Sb4O5Cl2 in P21/c, Br substituting for Cl, 1 in 8 / PBEsol / energy of substitution 0.24 eV
rhombohedral MoGeO<sub>2</sub> in R-3m, (11-20)-oriented surface, t<sub>film</sub> = 4.2 Å / r²SCAN / calculated energy band gap 0.00 eV
hexagonal Co<sub>3</sub>Rh in P6<sub>3</sub>/mmc, (0001)-oriented surface, t<sub>film</sub> = 4.1 Å / PBEsol / work function φ 5.11 eV
monoclinic VInO<sub>4</sub> in C2/m, point defect Cu<sub>In</sub> (site 1 of 2), substitution level 1/4 / HSE06 / lattice parameter along the a axis 10.26 angstrom / cell parameter along the b axis 9.239 angstrom / lattice parameter c 6.955 angstrom / avg. dopant–NN distance (6 neighbors) 2.058 angstrom / relative change in volume per atom -3.819 %
orthorhombic Li<sub>4</sub>Cs<sub>2</sub>AsSb in Pmm2, point defect Zn<sub>Li</sub> (next to 1 As, 3 Li and 2 Sb), substitution level 1/16 / r²SCAN / total spin moment per cell 1 μ_B / largest atomic spin magnetic moment 0.151 μ_B
Nb3CrAl2C2 in P3m1, neutral Al vacancy (12-fold site), 32-atom cell / MS1 / density of states within about 0.4 eV of the Fermi energy 0.509 states/eV per atom
cubic IrO<sub>2</sub> in Pa-3, point defect Co<sub>Ir</sub>, substitution level 1/16 / BLYP (remark: doubtful: it includes the strain energy of another functional's geometry) / energy of substitution -0.49 eV
tetragonal LaRbSiC<sub>4</sub>N<sub>8</sub> in I-4, neutral point defect V<sub>N</sub> (3-fold site), 30 atoms per supercell, pure elements as reference / PBEsol / formation energy 3.13 eV